Formula, Symmetry, System, Method, Result
CsI2, C2/m, -1% biaxial strain in the (100) plane, r2SCAN, length of lattice vector a 7.377 angstrom; unit cell dimension b 7.300 angstrom; cell parameter along the c axis 12.70 angstrom; mass per unit volume 3.894 g cm⁻³; average nearest-neighbor distance 3.334 angstrom; shortest Cs–neighbor distance in the first coordination shell 3.831 angstrom
Sc₂TiAuC, P4/mmm, at 4 GPa, PET-OMat-S (machine-learned potential), volume per atom 16.4 Å³/atom
In₄AlPAs₄, I-4m2, -, r2SCAN, conduction-band effective mass 0.05 m₀
GeSSe, Cmmm, -, M05, calculated energy band gap 3.14 eV
InS, Pnnm, -, r2SCAN, static dielectric constant κ 13.7
Zr₂Ge, I4/mcm, -, rev-vdW-DF2, volume per atom 20.2 Å³/atom
CaHg, Cmcm, lattice parameters set to CaZn values, AM05, D(E) averaged from about 0.2 eV below to about 0.2 eV above EF 0.756 states/eV per atom; ⟨vF⟩ 4.529 10⁵ m/s
CsLiZnS₂, C2/c, -, r2SCAN, volume per atom 23.5 Å³/atom